DFT results

Task: estimate the ωB97X-D3(BJ) result for gaseous SnMe3(dmae)⁺ (doublet, cation of: (2-dimethylaminoethoxo)trimethyltin).
Answer: largest C-Sn-N angle 105 degrees, smallest C-Sn-O angle 100 degrees, largest C-Sn-O angle 103 degrees and N-Sn-O angle 2 degrees